| Crystal | Space group | Method | Computed least direct gap [eV] | Computed band gap with spin-orbit coupling [eV] | Density [g/cm³] | Energy above competing phases [meV/atom] |
|---|---|---|---|---|---|---|
| Ge38Sb7NI8 | R3 | HSEsol | 1.44 | 1.32 | 6.26 | 49 |